Simulation summary

Calculations on HfMoNiSi₂ (I4̄m2) with r2SCAN+rVV10 yield a N(E) within ~0.2 eV of E_F of 0.610 states/eV per atom.
Calculations on InGaAl₄As₆ (P3m1) with r2SCAN meta-GGA yield a formation energy of -0.54 eV/atom.
Calculations on Sc₂InN₃ (P3̄m1) (at 8 GPa) with PET-MAD-S 1.6+D3(BJ) (machine-learned potential) yield a mean atomic volume of 11.1 Å³/atom.
With DFT (PBEsol), we obtain for BeCd3S4 (P-43m) (-0.5% biaxial strain in the (001) plane) an ε_s of 9.4.
With HISS+SOC, we obtain for CaZrTeO₆ (P312) a theoretical direct gap E_g,dir of 5.686 eV.
Calculations on Mn₄Al₃Si (P4/mmm) (under biaxial strain of +0.75% in the (001) plane) with DFT (PBEsol) yield a mean atomic volume of 12.0 Å³/atom.
Calculations on Cs2Y2S3Te (P3m1) (-3% biaxial strain in the (0001) plane) with rev-vdW-DF2 yield a theoretical direct gap E_g,dir of 1.148 eV.
With DFT (PBEsol), we obtain for CdHgSe2 (Cm) a formation energy of -0.38 eV/atom.
Calculations on Sc2N (P-3m1) with AM05 (remark: without LO-TO splitting) yield an ω_max(Γ) of 469 cm^-1.
With r2SCAN meta-GGA, we obtain for CuAl4Si (R-3m) a N(E) within ~0.2 eV of E_F of 0.276 states/eV per atom.
Calculations on Hf3GeO8 (Pmmm) with r2SCAN meta-GGA yield a mean atomic volume of 11.8 Å³/atom.
Calculations on Ni₃PtAl₄ (Pmmm) with PET-OMat-S (machine-learned potential) yield a compression modulus of 164 GPa.
With HSE06 hybrid DFT, we obtain for CdMgZnSSe2 (Cc) (+1.5% uniaxial strain along [010], other dimensions held) a theoretical direct gap E_g,dir of 2.590 eV.
Calculations on Mg₆SnO₈ (Fm3̄m) with DFT (PBEsol) yield a ν (Hill average) of 0.211, a speed of sound (longitudinal, polycrystalline) of 7.837 km/s, a polycrystalline shear wave velocity of 4.741 km/s and a θ_D^el of 714.1 K.
Calculations on Zr₂InN MAX phase (under biaxial strain of -0.75% in the (0001) plane) with r2SCAN meta-GGA yield a theoretical band gap of 0.00 eV.
Calculations on Ba₂Mg₂Bi₂O (P6₃/mmc) with r2SCAN meta-GGA (remark: without LO-TO splitting) yield an ω_max(Γ) of 653 cm^-1.
Calculations on ordered Al₀.₅In₀.₅P (Cm) with PET-OMAD-S (machine-learned potential) yield a mean atomic volume of 22.8 Å³/atom.
Calculations on TaCoCu4 (F-43m) (on the lattice of TaIrCu4) with r2SCAN meta-GGA (remark: doubtful: the cells may be in different spin or electronic states, so their differences needn't come from the stated change) yield a min. optical phonon freq. at Γ (imag. as negative) of 89.18 cm^-1.
With HSE06 hybrid DFT, we obtain for CsTlO₂ (R3m) a theoretical band gap of 2.11 eV.
Calculations on Ti4MoV3C4 (R3m) with PET-OMAD-S (machine-learned potential) (remark: doubtful: the cell is unstable against strain in DFT) yield a compression modulus of 169 GPa.
Calculations on LaBiO₄ (C2/c) with DD-r2SCANH yield a theoretical direct gap E_g,dir of 3.013 eV.
Calculations on ilmenite CdSnO₃ (R3̄) (under biaxial strain of -1.2% in the (101̄0) plane) with DFT (PBEsol) (remark: without LO-TO splitting) yield an ω_max(Γ) of 606 cm^-1.
Calculations on La₄O₄TeS (Cmmm) with DFT (PBEsol) yield a theoretical direct gap E_g,dir of 2.392 eV.
Calculations on InGa3PAs3 (P3m1) with r2SCAN+SOC yield a formation energy of -0.40 eV/atom.